Computed values

crystal; space group; system; theory; remark; electron work function [eV]; experimental value
hexagonal V4ZnAlC2; P-6m2; (11-20) facet, film 5.8 angstroms in thickness; DFT (PBEsol); -; 3.72; -
monoclinic ordered InSbS1.5Te1.5; Pm; two-dimensional crystal, 1-layer; HSE06+D3(BJ); doubtful; 5.39; -
LaAg2Zn2; -; (100)-oriented film, thickness ≈ 8 Å, indices referred to the ordered cell, Au substituted for the outermost Ag; HSE06 hybrid DFT; -; 3.53; -
Ag; Fm-3m; (311) surface, 4.9 Å film; HSE06 hybrid DFT; doubtful; 4.10; Ag (Fm-3m): work function = 4.52 eV
orthorhombic TiSi (titanium monosilicide); Cmmm; (100) facet, film 5.4 angstroms in thickness; r²SCAN+rVV10; -; 3.99; -
Ba3Al2Ge4; C2/m; (010) surface, 8.7 Å film; r2SCAN meta-GGA; -; 3.10; -
tetragonal Ti3Ru2Pt; P4/mmm; (110) facet, film 6.6 angstroms in thickness; DFT (PBEsol); -; 4.49; -
ZrRhCuSi2; I-4m2; (100) surface, 3.7 Å film; r²SCAN+SOC; -; 4.22; -
trigonal FeCo3Ni8; P-31m; (10-10) facet, film 3.7 angstroms in thickness; DFT-LDA; -; 4.37; -
tetragonal SrCa2Au; P4mm; (110) facet, film 8.0 angstroms in thickness; r2SCAN meta-GGA; -; 2.69; -
orthorhombic Zr5In; Cmmm; (010) facet, film 20.4 angstroms in thickness; DFT (PBEsol); -; 4.03; -
orthorhombic TiMo6; Fmmm; (010) facet, film 11.1 angstroms in thickness; DFT-LDA; -; 5.03; -
Y3AsS2; Immm; (100) surface, 5.9 Å film; HSE06 hybrid DFT; -; 2.76; -
MgHfZrAg; -; (110) film, about 9 Å thick, with Au for the outermost Ag; DFT-LDA; -; 3.98; -
hexagonal Sr3IrN3; P6_3/m; (0001) facet, film 7.9 angstroms in thickness; SG4; -; 2.72; -
tetragonal VNi2Zn; P4/mmm; (110) facet, film 9.0 angstroms in thickness; DFT-LDA; -; 4.81; -